ordered In0.25Al0.75As0.25Sb0.75 (space group R3m) | DFT (PBEsol) | elastic modulus C44 24.37 GPa | Voigt-Reuss-Hill Poisson ratio ν_VRH 0.282 | empirical Vickers hardness estimate 4.099 GPa | polycrystalline longitudinal sound velocity 4.417 km/s | transverse elastic wave velocity in the polycrystal 2.434 km/s | θD^el 263.4 K
WGeSi (space group Fdd2) | PBEsol+SOC | average DOS within approximately ±0.2 eV of the Fermi level 0.405 states/eV per atom
Cs3Ag2AuCl6 (space group C2/m) | r2SCAN meta-GGA | electron band mass 0.69 m_e
SrMn2Sb2 (space group I4/mmm), under 0.5 GPa pressure | PBEsol+SOC | magnetization M 0.0 μB/atom
CoPt3Si8 (space group Pm-3m) | PET-OMat-S (machine-learned potential) | B0 155 GPa
ScZrRuCo (space group P4mm) | PET-OMat-S (machine-learned potential) | V/N 16 Å^3/atom
Ni4ZnCuAl2 (space group Cmmm) | HSE06 hybrid DFT | θD^el 490.5 K
ordered SrCaMgSb1.5As0.5 (space group Cm) | MACE-MPA-0 (machine-learned potential) | B0 35 GPa
Al2NP (space group R3m), lattice fixed to that of Ga2NP | r2SCAN meta-GGA (remark: doubtful: the gap is so narrow that the bands may be crossed or inverted) | computed bandgap energy 0.1 eV
SrHN (space group I4mm) | DFT (PBEsol) | V/N 14 Å^3/atom
zincblende cadmium selenide (space group F-43m), (110)-plane biaxial strain: -3% | r2SCAN-L | energy relative to the unstrained structure 11.73 meV atom⁻¹ | mean in-plane stress σ∥ (positive = tensile) -1.953 GPa
Ba2TaO4 (space group I4/mmm), under 2 GPa pressure | r2SCAN meta-GGA | V/N 16 Å^3/atom
Cu2ZnSnS4 (space group I-42m), +0.75% uniaxial strain along [100] | DFT (PBEsol) | computed bandgap energy 0.0 eV
VNb2TaC4 (space group Pmm2) | DFT (PBEsol) | V/N 11 Å^3/atom
Cu2HgSiSeS2Te (space group Cm), uniaxial strain ε = -1% along [100] | DFT (PBEsol) | V/N 22 Å^3/atom
Ni2PtPd (space group P4/mmm) | HSE06 hybrid DFT | softest optical mode frequency at q = 0 (negative if unstable) 128.8 cm⁻¹
CdZn5Se6 (space group R3m) | r2SCAN meta-GGA | V/N 24 Å^3/atom
W3Ru (space group Immm) | PET-MAD-S 1.6 (machine-learned potential) | V/N 15 Å^3/atom
Cu3S2 (space group R32), lattice fixed to that of Pd3S2 | DFT (PBEsol) | softest optical mode frequency at q = 0 (negative if unstable) 82.79 cm⁻¹
BaPdSbO6 (space group P312) | DFT-LDA | average DOS within approximately ±0.2 eV of the Fermi level 0.823 states/eV per atom
Rb3LaBr6 (space group R-3) | DFT (PBEsol) | static k value 6
Y5InN6 (space group P2/m), biaxially strained by +2.4% in the (010) plane, cell otherwise fixed | r2SCAN meta-GGA | computed minimum direct energy gap 1.048 eV
In2AlAs2Bi (space group Imm2), lattice fixed to that of In2AlAs2Sb | BEEF-vdW | computed bandgap energy 0.0 eV
Zn5Se4Te (space group I-4m2), +1% biaxial strain in the (100) plane | r2SCAN+D4 | computed bandgap energy 1.5 eV
Zn2Sn2S3Se (space group Cm) | WC | directionally averaged hole effective mass (harmonic mean) 0.845 m_e
ordered CdSn0.5Ge0.5As2 (space group I-42m) | DFT (PBEsol) | B0 57 GPa
thortveitite-type Sc2Ge2O7 (space group C2/m), +1.5% biaxial strain in the (100) plane | HSE06 hybrid DFT | computed minimum direct energy gap 6.289 eV | energy relative to the unstrained structure 3.678 meV atom⁻¹ | mean in-plane stress σ∥ (positive = tensile) 3.139 GPa
LiGaSSe (space group I212121) | HSE06+BSE | refractive index at λ = 589 nm from the Bethe–Salpeter equation 2.572
Hf3ZrTi2N6 (space group P-6m2) | r2SCAN meta-GGA | mass density 10.13 g cm⁻³ | mean nearest-neighbour (NN) spacing 2.213 Å | unit-cell edge length a 3.087 Å | unit cell dimension c 16.01 Å | average distance from the Ti site to its 6 nearest neighbors 2.186 Å
ZrPtSi2 (space group R-3m) | DFT-LDA (remark: without LO-TO splitting) | top zone-centre optical mode 353 cm⁻¹
InAlTe3 (space group P21/m), lattice fixed to that of BiAlTe3 | r2SCAN meta-GGA | softest optical mode frequency at q = 0 (negative if unstable) 18.87 cm⁻¹
La5AgS8 (space group F-43m) | DFT (PBEsol) | elastic modulus C44 14.94 GPa | Voigt-Reuss-Hill Poisson ratio ν_VRH 0.395 | polycrystalline longitudinal sound velocity 3.997 km/s | transverse elastic wave velocity in the polycrystal 1.663 km/s | θD^el 182.2 K